First-principles data

* ordered W₀.₇₅Mo₀.₂₅ [R-3m, No. 166]: HISS density of states within about 0.4 eV of the Fermi energy 0.307 states/eV per atom
* AlB₂ (aluminum diboride) [P6/mmm, No. 191]: GGA-PBEsol density of states within about 0.4 eV of the Fermi energy 0.125 states/eV per atom, unscreened plasma energy averaged over polarisation directions 9.075 eV, Drude ħω_p (ab-plane component) 8.412 eV, ħω_p,c 10.28 eV, bulk resistivity × MFP, directional mean 8.935 10⁻¹⁶ Ω m², basal-plane ρλ 10.67 10⁻¹⁶ Ω m²
* L12 titanium trialuminide [Pm-3m, No. 221]: HSEsol density of states within about 0.4 eV of the Fermi energy 0.428 states/eV per atom
* Cu₂SnTe₃ [Cm, No. 8]: DFT-LDA density of states within about 0.4 eV of the Fermi energy 0.216 states/eV per atom